Simulation summary

* free-standing (001) slab of polar orthorhombic (Pca21) Hf0.5Zr0.5O2 with 3 cation layers, polarized along c, alternating planes of hafnium and zirconium, F⁻ attached to the positive face and fluorine substituted for oxygen on the negative face, 1 of each per 26 Å²: r2SCAN+rVV10 (remark: not checked against measurements) average cation Bader charge in cation layer 1 (counted from the positive polar surface) 2.64 e, average cation Bader charge in cation layer 2 (counted from the positive polar surface) 2.67 e, average cation Bader charge in cation layer 3 (counted from the positive polar surface) 2.65 e
* a free-standing (111) film of 5 cation layers cut from monoclinic (P21/c) ZrO2, with 3 NH3 taken up on each face per 49 Å² cell: r2SCAN+rVV10 (remark: not checked against measurements) average cation Bader charge in cation layer 1 from the surface (averaged over both surfaces) 2.64 e, average cation Bader charge in cation layer 2 from the surface (averaged over both surfaces) 2.67 e, average cation Bader charge in cation layer 3 from the surface (averaged over both surfaces) 2.67 e
* free-standing (112) slab of tetragonal (P42/nmc) HfO2 with 12 cation layers, clean slab with symmetry constraints, indexed to a 3.6 × 3.6 × 5.2 Å bulk cell: r2SCAN+rVV10 (remark: not checked against measurements; keeps its phase only while its symmetry is held) average cation Bader charge in cation layer 1 from the surface (averaged over both surfaces) 2.59 e, average cation Bader charge in cation layer 2 from the surface (averaged over both surfaces) 2.66 e, average cation Bader charge in cation layer 3 from the surface (averaged over both surfaces) 2.67 e, average cation Bader charge in cation layer 4 from the surface (averaged over both surfaces) 2.68 e, average cation Bader charge in cation layer 5 from the surface (averaged over both surfaces) 2.68 e, average cation Bader charge in cation layer 6 from the surface (averaged over both surfaces) 2.67 e